Computed values

formula & symmetry & theory & remark & energy of mixing from Li3N and Li3P in the P6/mmm structure [meV/atom] \\
\hline
Li9PN2 & R-3m & GGA-PBEsol & doubtful: the cell and its end members may not have kept one structure & 57.36 \\